Cu in Fm-3m, F-N pair (F on Cu's site and interstitial N), 108-site supercell, 2.62 Å apart, sharing no host neighbours, N beside 5 Cu by RPBE on rescaled r²SCAN geometries (remark: not checked against measurements) => binding energy Eb (positive values indicate an attractive interaction) 0.257 eV